Calculated properties

[r2SCAN] Cs2Rb4O in I4/mmm: contrast of the reflectance between polarisations at 633 nm = 6 points, mean ε2 of the transitions between bands from 800 to 2500 nm = 4.1, mean absorption of a small sphere in water from 700 to 1350 nm = 55.5 μm² per μm³, mean absorption of a small sphere in water from 400 to 700 nm = 16.1 μm² per μm³